DFT results

CaLaZn (space group I4mm) by hybrid DFT (HSE06) (remark: doubtful: it includes the strain energy of another functional's geometry) -> E$_{form}$ -0.17 eV atom⁻¹